compound, symmetry, case, theory, result
tetragonal PdHfSc2, P4/mmm, -, vdW-DF3-opt2, mean density of states in a window of roughly ±0.2 eV centred on EF 1.108 states/eV per atom; mean Fermi speed 3.131 10⁵ m/s
tetragonal NiIr2Zr, P4/mmm, -, r2SCAN meta-GGA, mean density of states in a window of roughly ±0.2 eV centred on EF 0.736 states/eV per atom; mean Fermi speed 4.076 10⁵ m/s; direction-averaged ωp 5.350 eV; ab-plane unscreened plasma frequency 5.679 eV; ωp ∥ c 4.621 eV; ρ × λ (directional average) 9.282 10⁻¹⁶ Ω m²
VRu2Zn, P4/mmm, -1.5% uniaxial strain along [110], DFT (PBEsol), mean density of states in a window of roughly ±0.2 eV centred on EF 0.670 states/eV per atom; mean Fermi speed 3.583 10⁵ m/s; strain-induced change in total energy 2.675 meV/atom; uniaxial normal stress (compression negative) -4.323 GPa
orthorhombic SnPd2Mg2, Immm, -, DFT-LDA, mean density of states in a window of roughly ±0.2 eV centred on EF 0.400 states/eV per atom